DFT results

Task: estimate the MACE-MPA-0 (machine-learned potential) result for Ge3Sn5Te4 [Cm] (remark: doubtful: it includes the strain energy of another functional's geometry).
Answer: formation energy referenced to the Cmcm phases of Sn2Te and Ge2Te 43.16 meV/atom